Crystal, Symmetry, Case, Method, Remark, Result
Rb3AuGe4, Pmmn, on the lattice of Cs3AuGe4, DFT (PBEsol), doubtful, harmonic average of the effective mass of holes over crystal directions 0.351 mₑ
PbFCl-type lanthanum fluorosulfide, -, -0.5% biaxial strain in the (001) plane, DFT (PBEsol), -, harmonic average of the effective mass of holes over crystal directions 1.209 mₑ; strain energy per atom 0.460 meV atom⁻¹; mean in-plane normal stress in the tension-positive convention -0.799 GPa
PbGe2Br6, C2/m, -, hybrid DFT (HSE06), doubtful, harmonic average of the effective mass of holes over crystal directions 1.044 mₑ
Cd4SSe2Te, P-4m2, +0.5% uniaxial strain along [001], DFT (PBEsol), -, harmonic average of the effective mass of holes over crystal directions 0.140 mₑ; strain energy per atom 0.033 meV atom⁻¹; uniaxial normal stress (compression negative) 0.122 GPa
BaCaTi2O6, Amm2, +1.5% biaxial strain in the (010) plane, DFT (r2SCAN), -, harmonic average of the effective mass of holes over crystal directions 1.374 mₑ; strain energy per atom 4.762 meV atom⁻¹; mean in-plane normal stress in the tension-positive convention 4.368 GPa
Al3NbO7, Pnma, -, DFT (r2SCAN), doubtful, harmonic average of the effective mass of holes over crystal directions 4.011 mₑ
C12H32N2S9, C2, -, r2SCAN+D3(BJ), doubtful, harmonic average of the effective mass of holes over crystal directions 8.500 mₑ
C11H13ClN2O, P-1, -, rVV10, doubtful, harmonic average of the effective mass of holes over crystal directions 3.883 mₑ
Pb2Hg2ZnTe5, I-4m2, on the lattice of Cd2Hg2ZnTe5, DFT (PBEsol), -, harmonic average of the effective mass of holes over crystal directions 1.091 mₑ
LiTiPtGa, F-43m, on the lattice of LiZrPtGa, TASK, -, harmonic average of the effective mass of holes over crystal directions 0.898 mₑ; median energy of optical transitions 2.803 eV
BaGe3O4, P-62c, +2.4% biaxial strain in the (10-10) plane, DFT (PBEsol), -, harmonic average of the effective mass of holes over crystal directions 0.855 mₑ; strain energy per atom 5.294 meV atom⁻¹; mean in-plane normal stress in the tension-positive convention 2.149 GPa
GaSeS, Pmna, -, DFT (PBEsol), doubtful: it relaxed to a cell whose proportions differ from the given one's by over 8%, harmonic average of the effective mass of holes over crystal directions 0.640 mₑ
KInP2S7, C2, at 1 GPa, DFT (PBEsol), doubtful, harmonic average of the effective mass of holes over crystal directions 1.205 mₑ
COTe, R3m, -, DFT (LDA), -, harmonic average of the effective mass of holes over crystal directions 1.316 mₑ; G_H 6.33 GPa; polycrystalline Young's modulus (Hill) 15.93 GPa; C11 14.18 GPa; C12 5.82 GPa
CaOF, C2/m, +3.6% biaxial strain in the (001) plane, r2SCAN+rVV10, doubtful, harmonic average of the effective mass of holes over crystal directions 7.563 mₑ
Cd2Al3GaS8, C2, -, DFT (PBEsol), doubtful, harmonic average of the effective mass of holes over crystal directions 0.695 mₑ
CsKH2I4, I422, -, SCAN, -, harmonic average of the effective mass of holes over crystal directions 0.893 mₑ
Ca2AlGaSn2H2, P3m1, -, SG4, doubtful: the gap is so narrow that the bands may be inverted, harmonic average of the effective mass of holes over crystal directions 0.120 mₑ
RaTiF6, R-3m, -, DFT (r2SCAN), -, harmonic average of the effective mass of holes over crystal directions 3.403 mₑ
Zr3WN6, Cmc2_1, -, DFT (r2SCAN), -, harmonic average of the effective mass of holes over crystal directions 1.646 mₑ
CoCu3C6N6, P-31m, on the lattice of CoAg3C6N6, DFT (LDA), -, harmonic average of the effective mass of holes over crystal directions 2.259 mₑ
copper(I) vanadate, P-3m1, -, r2SCAN+D3(BJ), doubtful, harmonic average of the effective mass of holes over crystal directions 3.021 mₑ
C4Cl4S3, P-1, at 3 GPa, GLLB-SC, -, harmonic average of the effective mass of holes over crystal directions 4.907 mₑ
Zn2CdSnO4, Imm2, -, LMBJ, -, harmonic average of the effective mass of holes over crystal directions 0.506 mₑ